{"formula": "As dangling bond backed by one As atom, one Ga atom and one In atom near the Al₂O₃ interface with the As-terminated (001) face of In₀.₅Ga₀.₅As", "case": "1.3 Å into the In0.5Ga0.5As from interface 1, the upper As-terminated (001) face of In0.5Ga0.5As against Al2O3, total charge 0, reaction: among the atoms of As• + HCl, a step that breaks Al-O and Cl-H and forms As-H, Al-Cl, O-Al, O-Al, Al-O and Al-Cl", "xc": "r2SCAN+rVV10", "remark": "one path at one site in one model; may include a change elsewhere in the stack; the start is hardly a minimum; not checked against measurements", "reaction energy ΔEr (EFS − EIS) [eV]": -2.09}
{"formula": "Ge dangling bond backed by two Si and one Ge near the interface of SiO₂ on relaxed Si₀.₇₅Ge₀.₂₅(001)", "case": "0.9 Å into the Si0.75Ge0.25 from interface 1, total charge 0, reaction: Ge• + HCl → Ge-Cl + H", "xc": "RPBE", "remark": "one path at one site in one model; the released atom ends up bonded, not free; an end point may not be fully relaxed; the path dips below its start; the path dips below its end; the products have a lower arrangement; not checked against measurements", "reaction energy ΔEr (EFS − EIS) [eV]": -0.11}
{"formula": "near-interface Ga dangling bond with three N back-bonds at Al₂O₃/Al₀.₂₅Ga₀.₇₅N(0001)", "case": "0.9 Å into the Al0.25Ga0.75N from interface 1, the Ga face, (0001), of Al0.25Ga0.75N against Al2O3, total charge 0, reaction: among the atoms of Ga-F + H2O, a step that breaks Ga-F, O-Al, Al-F and O-H and forms O-H, Al-O and Al-F", "xc": "HISS", "remark": "one path at one site in one model; the reactants have a lower arrangement; not checked against measurements", "reaction energy ΔEr (EFS − EIS) [eV]": -0.31}
{"formula": "a regular Si-O bond near the interface of amorphous HfO2 on amorphous SiO2", "case": "1.3 Å into the amorphous SiO2 from interface 1, total charge 0, reaction: among the atoms of Si-O + HCl, a step that breaks Cl-H and forms O-H and Si-Cl", "xc": "r2SCAN+rVV10", "remark": "one path at one site in one model; not checked against measurements", "reaction energy ΔEr (EFS − EIS) [eV]": 2.55}
{"formula": "near-interface regular Al–O bond, a-Al₂O₃ on a-SiO₂", "case": "0.6 Å into the amorphous Al2O3 from interface 1, total charge 0, reaction: among the atoms of Al-O + HF, a step that breaks Al-O, Al-O, Al-F and O-H and forms Al-F, Al-F, O-H and O-H", "xc": "r²SCAN", "remark": "one path at one site in one model; not checked against measurements", "reaction energy ΔEr (EFS − EIS) [eV]": 0.39}
{"formula": "a regular Si-O bond near the interface of SiO2 on Si(001)", "case": "0.7 Å into the amorphous SiO2 from interface 1, total charge 0, reaction: among the atoms of Si-O + HCl, a step that breaks Cl-H and forms Si-Cl and O-H", "xc": "r²SCAN", "remark": "one path at one site in one model; not checked against measurements", "reaction energy ΔEr (EFS − EIS) [eV]": 1.48}
{"formula": "Ga DB backed by three N atoms near the interface of SiO₂ with the polar faces of GaN", "case": "0.7 Å into the GaN from interface 1, the Ga face, (0001), of GaN against SiO2, total charge 0, reaction: among the atoms of Ga-H + NH3, a step that breaks Ga-H and N-H and forms Ga-N and H-H", "xc": "HISS", "remark": "one path at one site in one model; not checked against measurements", "reaction energy ΔEr (EFS − EIS) [eV]": 1.37}